Computed values

MgInNb6 in P-4m2, superlattice period 2 + 2
functional: WC
remark: doubtful: it includes the strain energy of another functional's geometry
heat of formation: 0.15 eV atom⁻¹

YMnCo in Imma
functional: MACE-MPA-0 (machine-learned potential)
heat of formation: -0.11 eV atom⁻¹

ordered Zn0.5Cd0.5Se0.5Te0.5 in P3m1, superlattice period 2 + 2
functional: PBE+D3(BJ)
remark: doubtful: it includes the strain energy of another functional's geometry
heat of formation: -0.51 eV atom⁻¹

NbWGeSi3 in Cm
functional: LDA
remark: doubtful: it includes the strain energy of another functional's geometry
heat of formation: -0.41 eV atom⁻¹

ordered TlGaS0.5Se1.5 in P3m1
functional: PBEsol
remark: doubtful: it includes the strain energy of another functional's geometry
heat of formation: -0.34 eV atom⁻¹

cubic SrHfO3
functional: PBE
remark: doubtful: it includes the strain energy of another functional's geometry
heat of formation: -3.28 eV atom⁻¹
experimental value: SrHfO3 (monoclinic): formation enthalpy = -1783.6 kJ/mol (298 K)

ordered Hf0.5Zr0.5SnO4 in C222
functional: PBEsol
heat of formation: -2.62 eV atom⁻¹

ordered Ta1.5Nb1.5Sb in R-3, superlattice period 2 + 2
functional: PET-OMat-S (machine-learned potential)
heat of formation: -0.17 eV atom⁻¹

V6NiSi in Pm-3, 1 + 1 superlattice
functional: PBE
remark: doubtful: it includes the strain energy of another functional's geometry
heat of formation: -0.28 eV atom⁻¹

NiWNb2Mo4 in P4/nmm, superlattice period 2 + 2
functional: PET-OMat-S (machine-learned potential)
heat of formation: 0.08 eV atom⁻¹

ordered ZrS0.5Se0.5Te in P3m1
functional: PBE+D3(BJ)
heat of formation: -1.19 eV atom⁻¹

WRuIr2 in Pmm2
functional: PET-MAD-S 1.6 (machine-learned potential)
heat of formation: -0.25 eV atom⁻¹

Mo6IrPt in P-4m2, 2 + 2 superlattice
functional: PET-MAD-S 1.6 (machine-learned potential)
heat of formation: -0.09 eV atom⁻¹

antiperovskite ZnCNi3
functional: PBEsol
heat of formation: -0.09 eV atom⁻¹

SnBiSbTe4, two-dimensional (2D) nanosheet
functional: rev-vdW-DF2
heat of formation: -0.17 eV atom⁻¹

Cd2Hg2Zn2Se3S3 in Pm, superlattice period 1 + 1
functional: PBEsol
heat of formation: -0.47 eV atom⁻¹